| formula | space group | system | functional | remark | distance from the Sr atom to its nearest neighbour, O (charge +2) [Å] | displacement of the Sr atom from the lattice site (charge +2) [Å] | distance from the Sr atom to its nearest neighbour, O (charge -2) [Å] | displacement of the Sr atom from the lattice site (charge -2) [Å] |
|---|---|---|---|---|---|---|---|---|
| Pb₂ZrTiO₆ | No. 160 | strontium-on-titanium substitution | HSE06 hybrid DFT | this charge state isn't settled | 2.26 | 0.07 | 2.26 | 0.07 |